Simulation summary

crystal  system  theory  remark  result
amorphous mixed oxide of indium, gallium and zinc in the atomic proportions 5:1:6  O atom (bonded to 2 In and 1 Ga; 3.07 Å from the defect) at an O vacancy holding one H (charge -1; as H on metal; the missing O was bonded to 4 In; nearest metals In at 1.7 Å, In at 2.2 Å, In at 2.3 Å, In at 2.6 Å and In at 3.7 Å)  r2SCAN  such values missed their lab check; a learned potential made the glass; it may ionize in a larger cell; metals trap two of the electrons, and in HSE06 such forms are almost never as stable as charge +1  ¹⁷O quadrupole coupling C_Q (eQV_zz/h) 2.56 MHz; quadrupolar asymmetry 0.38
gaseous SbH2(OtBu)  -  PBE0-D3(BJ)  -  electric dipole moment 0.91 D; HOMO energy, E_HOMO -7.36 eV; calculated H-L gap 6.46 eV; ZPE 365.1 kJ/mol; standard molar entropy at 298 K 392 J/(mol K); ω of the strongest IR band (harmonic) 1913 cm^-1